DFT results

Cs1 F3 Ge1 (space group R3m) was studied in r²SCAN+rVV10, where its theoretical density equals 4.29 g/cm3, its energy relative to competing phases equals 103 meV atom⁻¹ and its cohesive energy equals 4.15 eV atom⁻¹.